1. rock salt lead selenide, +0.8% (110) biaxial strain: PET-OMat-S (machine-learned potential) E_strain 0.952 meV/atom, average in-plane normal stress (+ tensile, − compressive) 0.619 GPa
2. InAlN2 (space group P3m1), +3% uniaxial strain along [0001], other dimensions held: MACE-MPA-0 (machine-learned potential) E_strain 10.84 meV/atom, σ (uniaxial, tension positive) 8.666 GPa
3. Zn2NBr, sheet, -1% biaxial strain in its plane: PBE E_strain 2.133 meV/atom, average in-plane stress (tensile positive) -1.254 N/m
4. PdNi3 (space group C2/m, monoclinic), under uniaxial strain of +1.6% in the [001] direction: MEAM (force field) E_strain 1.179 meV/atom, σ (uniaxial, tension positive) 1.997 GPa
5. ZrNb2N3 (space group Immm), +2.4% biaxial strain in the (100) plane, other dimensions held: PET-OMat-S (machine-learned potential) E_strain 24.30 meV/atom, average in-plane normal stress (+ tensile, − compressive) 13.52 GPa
6. BaSrZr2O6 (space group Fm-3m, cubic), shear strain of +1.12% between the [110] and [001] directions: PBEsol E_strain 0.471 meV/atom, shear stress τ 0.925 GPa
7. hexagonal-diamond germanium (space group P63/mmc, hexagonal), -3% (0001) biaxial strain: PET-OMat-S (machine-learned potential) E_strain 20.68 meV/atom, average in-plane normal stress (+ tensile, − compressive) -4.859 GPa
8. InGaSb2 (space group P3m1, trigonal), under uniaxial strain of -1.2% in the [11-20] direction: PBEsol E_strain 0.998 meV/atom, σ (uniaxial, tension positive) -0.776 GPa